At the a learned potential, on slabs that it relaxed and DFT didn't level, Ba2NiPtO6 in P21/m shows a weighted surface energy ⟨γ⟩ from the Wulff construction (slabs optimised with an ML potential, not with DFT) of 0.91 J/m^2, a percentage area of the dominant form in the equilibrium habit, from slabs optimised with a machine-learned interatomic potential and not DFT of 45 %, a flatness of the Wulff polyhedron based on surface slabs relaxed only with a machine-learned force field of 1, an elongation of the equilibrium crystal shape from slabs relaxed with a machine-learned potential rather than DFT of 2.32 and a sphericity Ψ of the Wulff construction from slabs optimized with a machine-learned interatomic potential and not with DFT of 0.85.
According to a learned potential, on slabs that it relaxed and DFT didn't, Zr4TlB7 in P-6m2 has a weighted surface energy ⟨γ⟩ from the Wulff construction (slabs optimised with an ML potential, not with DFT) of 1.68 J/m^2, a percentage area of the dominant form in the equilibrium habit, from slabs optimised with a machine-learned interatomic potential and not DFT of 63 %, a flatness of the Wulff polyhedron based on surface slabs relaxed only with a machine-learned force field of 3.44, an elongation of the equilibrium crystal shape from slabs relaxed with a machine-learned potential rather than DFT of 1 and a sphericity Ψ of the Wulff construction from slabs optimized with a machine-learned interatomic potential and not with DFT of 0.72.
At the a learned potential, on slabs that it relaxed and DFT didn't level, Ti13C12Bi in P3m1 shows a weighted surface energy ⟨γ⟩ from the Wulff construction (slabs optimised with an ML potential, not with DFT) of 0.77 J/m^2, a percentage area of the dominant form in the equilibrium habit, from slabs optimised with a machine-learned interatomic potential and not DFT of 72 %, a flatness of the Wulff polyhedron based on surface slabs relaxed only with a machine-learned force field of 5.91, an elongation of the equilibrium crystal shape from slabs relaxed with a machine-learned potential rather than DFT of 1 and a sphericity Ψ of the Wulff construction from slabs optimized with a machine-learned interatomic potential and not with DFT of 0.54.
According to a learned potential, on slabs that it relaxed and DFT didn't, chalcopyrite AgGaS2 in I-42d (face: (0 0 1)) has a weighted surface energy ⟨γ⟩ from the Wulff construction (slabs optimised with an ML potential, not with DFT) of 0.61 J/m^2, a percentage area of the dominant form in the equilibrium habit, from slabs optimised with a machine-learned interatomic potential and not DFT of 45 %, a flatness of the Wulff polyhedron based on surface slabs relaxed only with a machine-learned force field of 1, an elongation of the equilibrium crystal shape from slabs relaxed with a machine-learned potential rather than DFT of 1.17, a sphericity Ψ of the Wulff construction from slabs optimized with a machine-learned interatomic potential and not with DFT of 0.93 and an area fraction of {001} facets in the Wulff shape (MLIP-relaxed slabs, no DFT relaxation) of 0.00 %.